Calculations on W2Co2NiRh [C2] with PBEsol yield an E_f of -0.05 eV per atom.
Calculations on HfZrTaWSi2 [Pmn21] with TM (remark: doubtful: it includes the strain energy of another functional's geometry) yield an E_f of -0.81 eV per atom.
With r²SCAN+rVV10, we obtain for a free-standing 2D crystal of TiMnS4 [P2/m] (number of layers: 1) an E_f of -1.15 eV per atom.
Calculations on Au3Cu [Pmmm] with r²SCAN yield an E_f of -0.04 eV per atom. In experiments on Au3Cu (phase not stated), the formation enthalpy is -16.1 kJ/mol (298 K).